Computed values

We ran PBE on NbMo3N4 (P-6m2, no. 187) (-0.5% biaxial strain in the (0001) plane) (remark: doubtful: the average over energy may be far from the value at the Fermi level itself, and can even change the other way) and found that its density of states within about 0.4 eV of the Fermi level is 0.455 states/eV per atom.
We ran WC on CoCu2 (Fm-3m) and found that its net magnetic moment is 0.53 μB/atom.
We ran rev-vdW-DF2 on CaPb2 (P63/mmc) and found that its density of states within about 0.4 eV of the Fermi level is 0.456 states/eV per atom.
We ran PBEsol on wurtzite BeS (P63mc) (at 10 GPa) (remark: without LO-TO splitting) and found that its highest zone-center phonon frequency is 676 cm-1.
When Al4P2AsSb (Cm, no. 8) is calculated with GFN1-xTB (tight binding), the lowest optical phonon at the zone centre (negative if imaginary) is 16.15 cm⁻¹.
When MgZnO2 (Pmn21) is calculated with PBE, the longest distance from O to its first shell of neighbours is 2.012 Å.
When SbInSe2Te (R3m, no. 160) is calculated with HSE06@PBE (remark: doubtful: the step to a band edge, which was taken from another method's bands, may not hold here), the computed band gap is 0.23 eV.
When IrWO5 (Amm2) (+1.6% biaxial strain in the (001) plane) is calculated with PBEsol, the volume is 13.4 Å³/atom.